Simulation summary

C_i near the SiO2/4H-SiC(1-100) interface, in amorphous SiO2, 5.1 Å from interface 2, coordinated by 1 O and 1 Si in charge state +2 and by 1 O and 2 Si in charge state -2
functional: HSE
remark: one site in one model; its depth differs with its charge; this method missed its lab check
C-13 isotropic hyperfine constant (A_iso) on the maximum-spin atom, charge state -1: 64.5 MHz